Computed values

With DFT (PBEsol), we obtain for Pd_Sn× in SnPd4BaP2 (P4/mmm) (32 atoms per supercell, pure elements as reference) an energy of formation of 1.78 eV.
Calculations on a neutral Ru vacancy in Sr2RuRhGe2 (P-4m2) (24-atom cell, from the pure elements) with DFT (PBEsol) yield an energy of formation of 1.11 eV.
With DFT (PBEsol), we obtain for a neutral O vacancy (5-fold site) in CaZnO2 (Pnma) (32-atom cell, from the pure elements) an energy of formation of 4.16 eV.
With hybrid DFT (HSE06), we obtain for As_i× in BaSbAsO6 (P312) (27 atoms per supercell, pure elements as reference) (remark: doubtful: it includes the strain energy of another functional's geometry) an energy of formation of 4.78 eV.
With DFT (PBEsol), we obtain for Vac_Pt× (10-fold site) in NiPt2HfSi4 (Pm) (32 atoms per supercell, pure elements as reference) an energy of formation of 1.40 eV.
With DFT (PBEsol), we obtain for Bi_i× in BiCuAgO4 (Imma) (28 atoms per supercell, pure elements as reference) (remark: doubtful) an energy of formation of -2.15 eV.
With SOGGA11, we obtain for O_i× in pinchite (Hg5O4Cl2) (44 atoms per supercell, pure elements as reference) (remark: doubtful: it includes the strain energy of another functional's geometry) an energy of formation of 2.06 eV.
Calculations on a neutral As vacancy (site 7 of 8) in In7AlAs8 (R3m) (48-atom cell, from the pure elements) with hybrid DFT (HSE06) (remark: doubtful: it includes the strain energy of another functional's geometry) yield an energy of formation of 3.09 eV.
Calculations on a neutral Sb vacancy (site 2 of 2) in In5AsSb4 (C2/m) (30-atom cell, from the pure elements) with DFT (PBEsol) yield an energy of formation of 0.66 eV.
With optB88-vdW, we obtain for Vac_Cr× in CrW2Se4Te2 (P3m1) (36 atoms per supercell, pure elements as reference) (remark: doubtful: it includes the strain energy of another functional's geometry) an energy of formation of 1.12 eV.
Calculations on Vac_O× (site 4 of 7) in Al2GeSiO7 (Cc) (44 atoms per supercell, pure elements as reference) with hybrid DFT (HSE06) yield an energy of formation of 4.98 eV.
With hybrid DFT (HSE06), we obtain for a neutral Hf-on-In antisite in Hf4ZnInN2 (P-6m2) (32-atom cell, from the pure elements) (remark: doubtful: it includes the strain energy of another functional's geometry) an energy of formation of 1.04 eV.
With DFT (PBEsol), we obtain for C_i× in InZnCoZr (F-43m) (32 atoms per supercell, pure elements as reference) an energy of formation of 1.83 eV.
Calculations on Vac_Sn× (site 3 of 5) in Sn5Mg3O8 (Pm) (32 atoms per supercell, pure elements as reference) with rVV10 yield an energy of formation of 2.17 eV.
Calculations on Mg_i× in ZnMgRb2F6 (P4/mmm) (30 atoms per supercell, pure elements as reference) with PET-OMat-S (machine-learned potential) yield an energy of formation of 0.92 eV.
With r2SCAN+rVV10, we obtain for Vac_Mg× in NiRh2MgN (P4/mmm) (30 atoms per supercell, pure elements as reference) an energy of formation of 2.63 eV.
Calculations on Vac_Sc× (site 2 of 2) in Sc4Y3N7 (R-3m) (42 atoms per supercell, pure elements as reference) with DFT (r2SCAN) yield an energy of formation of 10.10 eV.
With DFT (PBEsol), we obtain for H_i× in Ni4Co3W (I4/mmm) (32 atoms per supercell, pure elements as reference) an energy of formation of -0.03 eV.
With DFT (PBEsol), we obtain for Vac_Sb× in InAg6Sb (P4/mmm) (32 atoms per supercell, pure elements as reference) an energy of formation of 0.96 eV.
With DFT (r2SCAN), we obtain for Vac_Sb× (site 2 of 2) in Ga3PSb2 (R3) (24 atoms per supercell, pure elements as reference) (remark: doubtful) an energy of formation of 2.29 eV.
Calculations on Si_Ru× in Co3RuGe3Si (R3) (32 atoms per supercell, pure elements as reference) with DFT (r2SCAN) yield an energy of formation of 3.58 eV.
With MACE-MPA-0 (machine-learned potential), we obtain for a neutral O interstitial in Ba2ZnN2 (I4/mmm) (25-atom cell, from the pure elements) an energy of formation of -2.47 eV.
With DFT (r2SCAN), we obtain for a neutral N vacancy (site 3 of 5) in CsSrN9 (C2/c) (44-atom cell, from the pure elements) an energy of formation of 0.45 eV.
With MACE-MPA-0 (machine-learned potential), we obtain for H_i× in Bi2ZnSc6 (P-62m) (27 atoms per supercell, pure elements as reference) an energy of formation of -0.89 eV.
With SevenNet-l3i5 (machine-learned potential), we obtain for Vac_Fe× (site 2 of 3) in Fe9YLa2 (R-3m) (36 atoms per supercell, pure elements as reference) an energy of formation of 1.41 eV.
Calculations on Zn_Ge× in Al3ZnCa3Ge2 (P-62m) (27 atoms per supercell, pure elements as reference) with optB86b-vdW (remark: doubtful: it includes the strain energy of another functional's geometry) yield an energy of formation of 0.97 eV.
Calculations on Vac_O× (site 1 of 3) in MgSO4 (Pmn21) (24 atoms per supercell, pure elements as reference) with DFT (r2SCAN) yield an energy of formation of 2.94 eV.
With hybrid DFT (HSE06), we obtain for Vac_Mo× in MoTa2N3 (P-6m2) (24 atoms per supercell, pure elements as reference) (remark: doubtful: it includes the strain energy of another functional's geometry) an energy of formation of 0.85 eV.
With DFT (PBEsol), we obtain for Vac_Ni× in Ni3Fe2Ca (P6/mmm) (36 atoms per supercell, pure elements as reference) an energy of formation of 1.99 eV.
Calculations on Vac_O× (site 1 of 2) in W2SrBaO8 (I-4m2) (36 atoms per supercell, pure elements as reference) with DFT (r2SCAN) yield an energy of formation of 5.45 eV.
With DFT (LDA), we obtain for a neutral Mo vacancy (site 2 of 2) in MoN (P63/mmc) (32-atom cell, N-rich) (remark: doubtful: it includes the strain energy of another functional's geometry) an energy of formation of -0.75 eV.
With DFT (r2SCAN), we obtain for a neutral Se vacancy in a sheet of Nb2CSSe (35-atom cell, from the pure elements) an energy of formation of 1.64 eV.